HSE06+D3(BJ) run on hafnium zirconium tin sulfide Hf2ZrSn2S10 (Cm), two-dimensional (2D) nanosheet, 2-layer-thick film finished: EA = 5.61 eV
HSE03 run on ZrBrCl (P21/m), sheet, 1 layer finished: EA = 3.86 eV
optB88-vdW run on (111) vacancy-ordered double perovskite Cl6Cs2Te surface, 6.0 Å thick layer finished: EA = 3.46 eV
r2SCAN-L run on potassium gallium hydride KGaH2 (Cmcm), (001) surface, 13.5 Å thick layer finished: EA = 2.47 eV
PBEsol run on lithium aluminum selenide LiAlSe2 (I-42d), (110) surface, 6.2 Å thick layer finished: EA = 3.62 eV
MGGAC run on PdTl2Cl6 (Fm-3m), (110) surface, 13.7 Å film finished: EA = 6.17 eV
LDA run on Bi2Po2S (R-3m), two-dimensional (2D) nanosheet, 2-layer-thick film finished: EA = 4.61 eV
LDA run on 6H-I2Pb, two-dimensional (2D) nanosheet, 2-layer-thick film finished: EA = 4.26 eV
PBEsol run on (010) AlGa5N3Sb3 surface (Cm), 11.1 Å thick layer finished: EA = 4.03 eV
HISS+SOC run on InAl2Sb3 (Cc), (010) surface, 6.7 Å film finished: EA = 4.54 eV
r2SCAN run on (100) ordered In0.25Ga0.75N surface (I-42m), 4.6 Å thick layer finished: EA = 4.10 eV
HSE06 run on Lu2Te3 (R-3), (11-20) surface, 11.0 Å film finished: EA = 4.28 eV